First-principles data

Formula, Space group, Case, Theory, Remark, Result, lab value
cubic BaScO3, Pm-3m, -, PET-OMAD-S (machine-learned potential), -, volume 14.2 Å³/atom, -
rhombohedral graphite (carbon), R-3m, under 4 GPa, rev-vdW-DF2, without LO-TO splitting, highest zone-center phonon 1566 cm-1, "C (diamond, Fd-3m) at ambient pressure: highest zone-centre phonon = 1332 cm⁻¹ (single crystal, Raman)"
C2HgN2, I-42d, at 2 GPa, HSE06+D3(BJ), -, theoretical band gap 5.97 eV, -
monoclinic BeCdZnS3, Cm, -, r2SCAN, -, highest zone-centre vibration of the computed cell 596.8 cm⁻¹, -
rhombohedral Cr2MoRu, R-3m, -, SCAN+rVV10, -, theoretical band gap 0.00 eV, -
Li2Mg2AlGaO6, C2, -, PBEsol, -, bulk modulus 151 GPa, -
trigonal MgZn7S8, P3m1, -, r2SCAN, -, hole mass (harmonic mean over directions) 0.479 m_e; highest zone-centre vibration of the computed cell 370.2 cm⁻¹, -
AlGa2NAs2, Imm2, -, r2SCAN, doubtful: the gap is so narrow that the bands may be crossed or inverted, theoretical smallest direct gap 0.026 eV, -
Zn5Se4Te, R3m, -, r2SCAN, -, electron effective mass 0.12 m_e, -
tetragonal TiAuIn2, P4/mmm, "ε_[001] = -1.2%, uniaxial", MS2, -, "density of states within about 0.2 eV of the Fermi level 0.531 states/eV per atom; mean Fermi velocity 4.540 10⁵ m/s; energy relative to the unstrained cell 0.998 meV/atom; uniaxial stress, positive in tension -1.321 GPa", -
trigonal RbKZrF6, P312, -, r2SCAN, -, mean electronic relative permittivity 1.868; long-wavelength refractive index (mean over directions) 1.367; birefringence (extraordinary less ordinary index) -0.027, -
ZrTi2AgN, P4/mmm, -, LDA, -, volume 14.6 Å³/atom, -